First-principles data

LDA predicts that Ge2Sn3S7Se3 in P3m1 (lattice parameters set to Ti2Sn3S7Se3 values) (remark: doubtful: the gap is so narrow that the bands may be crossed or inverted) has a theoretical energy gap of 0.09 eV. In the lab, PtAs2 (Pa-3) shows a band gap of 0.55 eV. LDA gives pyrite-type PtAs2 a theoretical energy gap of 0.25 eV. LDA predicts that CSi2 in I-4m2 has a theoretical energy gap of 0.00 eV. HSE03 predicts that Ge4SSeTe2 in R3m has a theoretical energy gap of 0.44 eV.